Calculated properties

PBEsol+SOC run on ordered Ga0.5Al0.5Ni [Fm-3m] finished: density of states within about 0.2 eV of the Fermi level = 0.426 states/eV per atom